{"compound": "gas-phase reaction Si(OtBu)4 + NH3 → Si(NH2)(OtBu)3 + tBuOH", "method": "transition-state theory on PBE0-D3(BJ)", "remark": "not checked against measurements; the barrier from the reactants' complex may be much higher", "log10 of the rate per molecule in s⁻¹ under 100 Pa of the co-reactant (200 °C)": -15.2, "log10 of the rate per molecule in s⁻¹ under 100 Pa of the co-reactant (300 °C)": -12.1, "log10 of the rate per molecule in s⁻¹ under 100 Pa of the co-reactant (400 °C)": -9.9}
{"compound": "a-Ga-Zn-O (cation ratio Ga:Zn = 1:1)", "system": "Ga atom (neighbours O at 1.83, 1.88 and 1.90 Å; H at 1.61 Å; nearest metal Zn at 2.86 Å; 1.61 Å from the defect) at an O vacancy holding one H (charge 0; as H on metal; the missing O was bonded to 2 Ga and 2 Zn; nearest metals Ga at 1.8 Å, Ga at 1.8 Å, Zn at 2.3 Å, Zn at 2.3 Å and Zn at 3.5 Å)", "method": "LAK on r²SCAN geometries", "remark": "a learned potential made the glass; this form is never the stable one in HSE06", "net s spin on the atom (in its PAW sphere) [electrons]": -0.002, "net p spin on the atom (in its PAW sphere) [electrons]": 0.006, "net d spin on the atom (in its PAW sphere) [electrons]": 0.005}
{"compound": "gas-phase reaction CH3CH2SH + Si(O)(OSiH3)2 → Si(OH)(OSiH3)2(SCH2CH3)", "system": "second reactant: a molecular model of a silanone, which is an Si=O; surface modeled: silica", "method": "ωB97X-D3(BJ)", "Hirshfeld charge on the Si at the reaction site in the product [e]": 0.50}
{"compound": "NO adsorbed on Co/Si-terminated CoSi(100)", "system": "A = 1.17 nm²", "method": "r²SCAN+rVV10//rev-vdW-DF2", "remark": "not checked against measurements; lies above a mixture of thinner and denser layers in rev-vdW-DF2; the energy of spin polarization is rev-vdW-DF2's; the slab's lower magnetic state isn't used", "mean adsorption energy per adsorbate (negative if bound) (11.1 per nm²) [eV]": -1.61}
{"compound": "hydrogen-terminated 4H-SiC(0001) with one Si-H bond per top-layer Si atom", "system": "etch step (*C)3SiH + HCl(g) → (*C)3SiCl + H2(g) (HCl replacing H), in-plane cell area of 0.98 nm²", "method": "r²SCAN+rVV10", "remark": "on the hexagonally stacked one of this polytype's two terraces", "length of the new Si-Cl bond in the product [Å]": 2.07}
{"compound": "gas-phase reaction Si(CH3)3(N(CH3)2) → Si(CH3)3(N(CH2)(CH3)) + H", "method": "a collision-limit estimate on ωB97M(2)//PBE0-D3(BJ) with Lindemann falloff", "remark": "not checked against measurements", "log10 of an upper bound on the rate constant in s⁻¹ (300 °C, in 100 Pa of N2)": -17.1}
{"compound": "BHF adsorbed on Mo(110)", "method": "rev-vdW-DF2", "remark": "this method missed its lab check", "formation energy (against BH3(g), HF(g) and H2(g)) [eV]": -3.08}
{"compound": "V_O in amorphous In-Ga-Zn-O (In:Ga:Zn = 2:1:1 at. ratio)", "system": "sample #3, 171 atoms", "method": "r²SCAN + transition-state theory", "remark": "a learned potential made the glass; not checked against measurements", "log10 of the defect's diffusivity in cm²/s (at 100 °C, Fermi level at the conduction band minimum, with trapping at charge 0)": -18.1, "log10 of the defect's diffusivity in cm²/s (at 200 °C, Fermi level at the conduction band minimum, with trapping at charge 0)": -14.3, "log10 of the defect's diffusivity in cm²/s (at 300 °C, Fermi level at the conduction band minimum, with trapping at charge 0)": -11.8, "log10 of the defect's diffusivity in cm²/s (at 400 °C, Fermi level at the conduction band minimum, with trapping at charge 0)": -10.0}
{"compound": "TiN(001)/a-HfO2/a-SiO2/TiN(001) with 1.7 nm⁻² of excess O", "system": "Hf atom (bonded to 7 O at 2.04 to 2.57 Å; 2.9 Å into the amorphous HfO2 from the electrode's outer plane) in a stack", "method": "LAK ΔSCF on r²SCAN geometries", "remark": "atoms' shifts narrowly missed their lab check; one small model of the interface; a final state screened by an electron from the metal, up to 1 eV under the poorly screened one; the oxide's binding energies are probably too high", "difference of the Hf 4f binding energy from that of gaseous HfF4 (the solid's counted from the Fermi level, and the gas's from the vacuum level) [eV]": -7.82}
{"compound": "polar orthorhombic (Pca21) HfO2 with Si on 12.5% of the cation sites, with the dopants filling adjacent cation planes in turn, normal to the polar phase's a axis", "system": "stress-free, Hf28Si4O64 cell, single domain, axis 1 the long one and 3 along the polarization as counted from fluorite", "method": "DFT (LDA)", "remark": "not checked against measurements", "piezoelectric constant d33 [pm/V]": -2.5, "piezoelectric constant d31 [pm/V]": -0.7, "piezoelectric constant d32 [pm/V]": -2.0, "piezoelectric constant d15 [pm/V]": -1.0, "piezoelectric constant d24 [pm/V]": 9.7, "piezoelectric constant d33,f of a clamped film (along c) [pm/V]": -3.48}
{"compound": "reaction Ir(Me-amd)(CO)* → Ir(Me-amd)* + CO* on Si-terminated IrSi(011) (axes b < a < c)", "system": "Me-amd: N,N'-dimethylacetamidinate", "method": "optB88-vdW//rev-vdW-DF2", "remark": "the same calculation in rev-vdW-DF2 missed its lab check", "activation barrier from the adsorbed reactant [eV]": 1.20}
{"compound": "free-standing fluorite-type CeO2 (Fm-3m) nanosheet with (110) faces and 8 cation layers", "system": "1 × (O → 2 Cl) per face per cell, cell area 42 Å²", "method": "r²SCAN+rVV10", "remark": "not checked against measurements", "surface energy (mean of both faces, relative to the crystal and free HCl and H2O at 0 K) [J/m2]": 0.6, "energy relative to the bulk cubic (fluorite, Fm-3m) phase and free HCl and H2O at 0 K [meV per cation]": 181.4, "energy change from the bare film (per O replaced by 2 Cl, taking up HCl and giving off H2O, negative if favorable) [eV]": -2.278, "magnitude of the difference between its faces' vacuum levels [eV]": 0.00, "change in ionisation energy from the bare film (from the bulk band edge, mean of both faces) [eV]": 3.14}